Simulation summary

[GGA-PBEsol] MgRh2Zn2, (100)-oriented film, about 14 Å thick (on the ordered crystal's own axes): density of electronic states g(E) within roughly 0.2 eV on either side of the Fermi level = 0.461 states/eV per atom
[HSE] Hf4AlP [P4/mcc, tetragonal], (101) surface plane, 8.2 Å film: vacuum work function = 3.52 eV
[GGA-PBEsol] MgAgAs-type TiPtGe, Na substitutional on Ge (Na_Ge), 1 in 8: substitutional energy = 3.94 eV
[BEEF-vdW] LaYAgZn [F-43m, cubic], Au substitutional on Ag (Au_Ag), 1 in 8: density of electronic states g(E) within roughly 0.4 eV on either side of the Fermi level = 1.067 states/eV per atom
[DFT-LDA] B2 nickel monoaluminide [Pm-3m, cubic], vanadium substitutional on Ni, 1 in 16: density of electronic states g(E) within roughly 0.4 eV on either side of the Fermi level = 0.537 states/eV per atom
[r²SCAN+SOC] ordered Ta0.5Nb0.5Mo [P4/mmm, tetragonal], W substitutional on Mo (W_Mo), 25% W: density of electronic states g(E) within roughly 0.4 eV on either side of the Fermi level = 0.708 states/eV per atom
[r²SCAN] tetragonal tungsten trioxide [P4/nmm, tetragonal], Si substitutional on W (Si_W), 1 in 8: total spin magnetic moment of the cell = 1.99 μ_B, maximum local spin moment = 1.074 μ_B
[HSE] SrAuBi2, (100)-oriented film, about 7 Å thick (on the ordered crystal's own axes), with Ca for the outermost Sr: density of electronic states g(E) within roughly 0.2 eV on either side of the Fermi level = 0.508 states/eV per atom
[SCAN+rVV10] Rh2In3, (0001) film, about 11 Å thick, with Cd for the outermost In: density of electronic states g(E) within roughly 0.2 eV on either side of the Fermi level = 0.533 states/eV per atom
[PBEsol+DMFT] Cu3Nb2O8 [P-1], Rh substituting for Nb, 1 in 4 (remark: not the ground state): largest unscreened (instantaneous) d-shell local moment = 1.522 μ_B
[HSE] ordered Sn0.4Ge0.6 [C2/m, monoclinic]: density of electronic states g(E) within roughly 0.4 eV on either side of the Fermi level = 0.051 states/eV per atom
[GGA-PBEsol] MgCd2Zn3Te6 [Pm], Cl substituting for Te (site 3 of 6), 1 in 12: calculated maximum gap around the Fermi energy = 0.825 eV, calculated gap between the highest occupied and lowest unoccupied levels = 0.000 eV
[r²SCAN] Sc2CoAs [Amm2, orthorhombic], (110) surface plane, 7.8 Å film: valence band maximum below the vacuum level = 3.81 eV
[SevenNet-l3i5 (machine-learned potential)] HfSn2GeO8 [Immm, orthorhombic], neutral vacancy on the O sublattice (V_O) (next to 1 Ge, 1 Hf and 1 Sn), 24-atom cell, from the pure elements: E_form = 4.18 eV
[GGA-PBEsol] NbMoS2Se2 [Imm2, orthorhombic], neutral vacancy on the Se sublattice (V_Se) (next to 3 Mo), 24-atom cell, from the pure elements (remark: doubtful: it includes the strain energy of another functional's geometry): E_form = 3.21 eV
[HSE06+D3(BJ)] ordered WSe1.5Te0.5 [P1, triclinic], As substitutional on Se (As_Se) (site 6 of 6), 1 in 12: calculated maximum gap around the Fermi energy = 0.997 eV, calculated gap between the highest occupied and lowest unoccupied levels = 0.000 eV